Computed values

Crystal & Case & Functional & Remark & Result \\
\hline
monoclinic HfO$_{2}$ & pair made of a silicon atom occupying a hafnium lattice site and interstitial copper ($\mathrm{Si_{Hf}}$–$\mathrm{Cu_{i}}$), charge 0, spin 1/2, about C1 symmetry, nucleus: Si with 3 O at 1.64 to 1.67 Å, 1 Cu at 2.16 Å and 1 Hf at 2.85 Å, part of the defect, 2.16 Å from the atom with the most spin & hybrid DFT (HSE06) & - & net spin on the atom (in its Voronoi cell) 0.290 electrons; net s spin on the atom (in its PAW sphere) 0.086 electrons; net p spin on the atom (in its PAW sphere) 0.098 electrons; net d spin on the atom (in its PAW sphere) 0.006 electrons \\
substitutional N on an O site with added H near the amorphous HfO$_{2}$/amorphous In$_{3}$GaZn$_{2}$O$_{8}$ interface & depth in a-In$_{3}$GaZn$_{2}$O$_{8}$ = 2.6 Å, relative to interface 1 & TASK & one site in one model; one charge is only metastable; the glass itself may hold the carrier; the passivant doesn't stay bonded at the defect; the same calculation in HSE06 missed its lab check & transition level above valence band of amorphous In3GaZn2O8 (+1/0) -0.56 eV \\
amorphous Ga-Zn-O with Ga:Zn = 1:5 & O atom (neighbours Zn at 1.88 Å (which has 3 O), Ga at 1.94 Å (4 O), Zn at 2.13 Å (5 O), Zn at 2.15 Å (4 O); 2.12 Å from the defect) at an O vacancy (charge +2; the missing O was bonded to 4 Zn; nearest metals Zn at 1.9 Å, Zn at 2.0 Å, Zn at 2.3 Å, Zn at 2.4 Å and Ga at 2.9 Å) & HSE06 on r2SCAN geometries & such values missed their lab check; a learned potential made the glass & quadrupole coupling C_Q of ¹⁷O -2.05 MHz; field-gradient asymmetry η 0.58 \\
β-Si$_{3}$N$_{4}$(0001) functionalized with 6.0 NH$_{2}$ and 6.0 NH per square nanometer & reaction N-SiH(NMe2)2* + N → N-Si(NMe2)2* + NH (hydrogen abstraction by a radical; following N-H* + SiH(NMe2)3 → N-SiH(NMe2)2* + HNMe2; the grafted Si is bonded to one NH of the surface), simulation box cross-sectional area: 1.50 nm2 & rev-vdW-DF2//r2SCAN+rVV10 & not checked against measurements; no other adsorption site was searched & adsorption energy before reaction (negative if bound) -0.16 eV \\
wurtzite-structure GaN containing 4.17 at.% strontium and 4.17 at.% germanium relative to total cations & 0 GPa, one Ga$_{44}$Sr$_{2}$Ge$_{2}$N$_{48}$ quasirandom supercell, spatially uniform +P to −P switching through P6_3/mmc & DFT (r2SCAN) & not checked against measurements & switching barrier 485.8 meV per formula unit; energy of the reversed state relative to the start, with the dopants left in place 2.4 meV per formula unit; spontaneous polarization (half the charge switched along c) 131.0 μC/cm² \\
TS-4 in the aqueous HF$_{2}$⁻ etching of MoO$_{3}$, modelled as Mo-O bond cleavage in the MoO$_{2}$(OH)-OMoO$_{2}$OH cluster & 2 further explicit waters, etchant at 1 mol/L, a path on which the metal first binds the new group; at this point: Mo-O breaks & B3LYP-D4/C-PCM & - & Mo-O distance (bond to the leaving group) 3.361 Å; magnitude of the imaginary frequency 55 cm-1 \\
the reaction CH3NH2* → CH3* + NH2* on Al/Cu-terminated η2-CuAl(001) (axes b < c < a) & - & rev-vdW-DF2 & this method missed its lab check & activation barrier from the adsorbed reactant 1.87 eV; energy of the transition state relative to the gas-phase reactant 0.52 eV \\
Ru(0001)-p(2×2)-O (θ = 1/4, hcp sites) & C atom (bonded to 3 H and C; 2.8 Å above the adsorbate-free surface's top heavy atom; one of 2 alike) of intact adsorbed Mo(NtBu)2(NMe2)2, adsorbate coverage of 0.57 per nm² & r2SCAN ΔSCF on r2SCAN+rVV10 geometries & its lab check passed, but had no case like this & core-level C 1s binding energy (from the Fermi level, calibrated to one measured line) 284.47 eV \\